formula, space group, system, method, remark, highest Γ-point phonon frequency [cm^-1]
Pb2SSe, C2/m, -1% biaxial strain in the (001) plane, PBEsol, without LO-TO splitting, 208
Zn4S3Te, P3m1, -, PET-OMAD-S (machine-learned potential), without LO-TO splitting, 335
La2YFe3Si6, C2/m, +3.38% shear strain between [100] and [010], PBEsol, without LO-TO splitting, 403
cubic RuRhCdSn, #216, on the lattice of RuRhZnSn, HISS, without LO-TO splitting, 246
orthorhombic LuCoC₂, #38, +2.25% shear strain between [001] and [010], HSE12, doubtful: the differences between the cells may be largely numerical noise or rounding; without LO-TO splitting, 1398
rhombohedral K₃TaSeTe₃, #160, +2.4% uniaxial strain along [1-100], MACE-MPA-0 (machine-learned potential), without LO-TO splitting, 270
trigonal CaLa₂Te₃, #164, +1.8% shear strain between [0001] and [1-100], r2SCAN, without LO-TO splitting, 173
Mg3HgS4, Cmmm, +5.4% shear strain between [100] and [010], SevenNet-l3i5 (machine-learned potential), without LO-TO splitting, 275
hexagonal CsZnSb, #194, -, r2SCAN, without LO-TO splitting, 197
hexagonal lithium niobite, #194, +2.4% biaxial strain in the (11-20) plane, PBEsol, without LO-TO splitting, 686
trigonal ordered Sr₀.₅Ca₀.₅CuAs, #164, -, PET-OMat-S (machine-learned potential), without LO-TO splitting, 206
trigonal Pb₆S₅Se, #164, -, LDA, without LO-TO splitting, 235
trigonal In₃Al₃NP₅, #156, +1.5% uniaxial strain along [1-100], r2SCAN, without LO-TO splitting, 522
tetragonal Lu₅Co₄Cu, #123, -, r2SCAN, without LO-TO splitting, 172
monoclinic VMoNbS₆, #8, -1% biaxial strain in the (001) plane, r2SCAN+D3(BJ), without LO-TO splitting, 437
rhombohedral Li₃NbSeTe₃, #160, -, r2SCAN, without LO-TO splitting, 318